Computed values

Task: estimate the PET-MAD-S 1.6+D3(BJ) (machine-learned potential) result for MgTa2Se3S (Pmn21).
Answer: modulus of rigidity (Hill average) 55.23 GPa, Young's modulus (Voigt–Reuss–Hill average) 135.3 GPa, maximum phonon frequency at Γ (simulation cell) 382.2 cm⁻¹, formation energy referenced to the Pnnm phases of MgTa2S4 and MgTa2Se4 13.18 meV/atom, νH 0.225 and longitudinal sound speed in the polycrystalline material 4.436 km s⁻¹

Task: estimate the rev-vdW-DF2 result for an Au2Bi3(0001) slab (P63/mmc) (20.0 Å film).
Answer: WF 4.38 eV

Q: What does AM05 give for the point defect F_{i}^× in BeCu2GeTe4 (I-4) (40-atom cell, from the pure elements) (remark: doubtful: it includes the strain energy of another functional's geometry)?
A: The formation energy E_f is -2.50 eV.

Task: estimate the DFT (PBEsol) result for a Fe7GaAl4(10-10) slab (P-3m1) (7.0 Å film) (remark: doubtful: the cells may differ in a second way, such as a distortion that only some of them made, so their differences needn't come from the stated change).
Answer: surface energy γ 2.31 J/m^2